First-principles data

Within PET-MAD-S 1.6 (machine-learned potential), NbO$_{6}$SbTi (#2) (+1% biaxial strain in the (001) plane, other dimensions held) is found to have a ΔE vs. the undeformed cell of 1.838 meV atom⁻¹ and an average of the two in-plane principal stresses (tension taken as positive) of 2.354 GPa.
CdGeMnO$_{4}$ (#74) (+1.2% biaxial strain in the (001) plane) was studied in MACE-MPA-0 (machine-learned potential), where its ΔE vs. the undeformed cell equals 1.603 meV atom⁻¹ and its average of the two in-plane principal stresses (tension taken as positive) equals 1.683 GPa.
Within Tersoff (force field), moissanite-6H (CSi) (+2% biaxial strain in the (0001) plane, other dimensions held) is found to have a ΔE vs. the undeformed cell of 15.02 meV atom⁻¹ and an average of the two in-plane principal stresses (tension taken as positive) of 11.13 GPa.
Within DFT-PBEsol, BaPbLaPO6 (F-43m) (+3% biaxial strain in the (001) plane, other dimensions held) (remark: doubtful) is found to have a ΔE vs. the undeformed cell of 24.36 meV atom⁻¹.
AlGaO$_{3}$ (#8) (+1.6% uniaxial strain along [001], other dimensions held) was studied in DFT-PBEsol, where its ΔE vs. the undeformed cell equals 2.770 meV atom⁻¹ and its σ$_{uniaxial}$ (tensile > 0) equals 5.467 GPa.
Al$_{2}$LaO$_{6}$Y (#155) (+3.6% uniaxial strain along [11-20], other dimensions held) was studied in PET-MAD-S 1.6+D3(BJ) (machine-learned potential) (remark: doubtful: the cells may differ in a second way, such as a distortion that only some of them made, so their differences needn't come from the stated change), where its ΔE vs. the undeformed cell equals 12.27 meV atom⁻¹.
Within DFT-PBEsol, CdIn$_{4}$O$_{8}$Zn (#216) (+2% biaxial strain in the (110) plane) is found to have a ΔE vs. the undeformed cell of 6.673 meV atom⁻¹ and an average of the two in-plane principal stresses (tension taken as positive) of 4.441 GPa.
Within EAM (force field), Ru (+1% biaxial strain in the (0001) plane, other dimensions held) is found to have a ΔE vs. the undeformed cell of 3.062 meV atom⁻¹ and an average of the two in-plane principal stresses (tension taken as positive) of 2.532 GPa.
Within SevenNet-l3i5 (machine-learned potential), CrN (#139) (+1% biaxial strain in the (001) plane) is found to have a ΔE vs. the undeformed cell of 0.506 meV atom⁻¹ and an average of the two in-plane principal stresses (tension taken as positive) of 0.955 GPa.
Within MACE-MPA-0 (machine-learned potential), GaAlSb2 (P3m1) (+2% biaxial strain in the (11-20) plane, other dimensions held) is found to have a ΔE vs. the undeformed cell of 8.537 meV atom⁻¹ and an average of the two in-plane principal stresses (tension taken as positive) of 2.192 GPa.
Within MACE-MPA-0 (machine-learned potential), AuCuSn8 (C222) (+2% uniaxial strain along [100]) is found to have a ΔE vs. the undeformed cell of 1.158 meV atom⁻¹ and a σ$_{uniaxial}$ (tensile > 0) of 0.725 GPa.
Within DFT-PBEsol, HfO$_{8}$Zr$_{3}$ (#115) (+3% biaxial strain in the (001) plane) is found to have a ΔE vs. the undeformed cell of 33.19 meV atom⁻¹ and an average of the two in-plane principal stresses (tension taken as positive) of 15.74 GPa.